Computed values

* CsCl-type ScAu: PBE crystallographic density Dx 10.17 g/cm3, energy above the convex hull of competing phases -69 meV per atom, crystal binding energy relative to isolated atoms 4.40 eV atom⁻¹, DOS at EF 0.74 per eV per atom
* HfO2 (hafnium dioxide) (Pbcn): PBE crystallographic density Dx 9.28 g/cm3, crystal binding energy relative to isolated atoms 7.66 eV atom⁻¹ [experiment: HfO2 (phase not stated): density = 10.2 g/cm³, cohesive energy = 7.98 eV per atom (atomization enthalpy at 298 K, from measured heats, thermochemical cycle)]